Calculated properties

Formula  Case  Functional  Remark  E_des(etch product) [eV]
F-terminated m-ZrO2(-111) (18.0 F nm⁻²)  reaction Zr(CH3)3* + F* → Zr vacancy + ZrF(CH3)3(g) at a top Zr atom (originally bonded to already come out onto the surface, 6.4 Å from its site, and has 6 F), in a rebuilt form of the surface, 1.33 nm² cell  rev-vdW-DF2//r²SCAN+rVV10  not checked against measurements; the surface has many rebuilt forms, and lower ones may exist; the surface is metastable, as it has a lower form  1.67
NiCl2(10-14) plus one NiCl2 unit  reaction Ni(acac)2* → Ni(acac)2(g) at the added Ni atom (originally bonded to 4 Cl), 1.44 nm² cell  HSE06-D3(BJ)//r²SCAN+rVV10  not checked against measurements; another spin state is close in energy  1.91